Simulation summary

Formula, Theory, Result
single Cl adatom on a free-standing 2H WSe2 monolayer with 2% in-plane biaxial compression, HSE06, "favored charge state with the Fermi energy at the gap centre -1 e; highest thermodynamically stable charge state 0.00 e; stable charge state, min. -1 e"
Se-substitutional In in freestanding ML 1T-PtSe2, r²SCAN+rVV10, favored charge state with the Fermi energy at the gap centre 0.00 e